Computed values

## monoclinic HfO2 [P21/c], Nb on Hf's site next to Zr on Hf's site, charge -1, spin 1, about C1 symmetry, nucleus: O with 3 Hf at 2.12 to 2.20 Å and 1 Nb at 2.25 Å, 2.25 Å from the atom with the most spin
r2SCAN on HSE06 geometries results
CQ(¹⁷O): -1.05 MHz
N↑ − N↓ in the atom's Voronoi cell: 0.047 electrons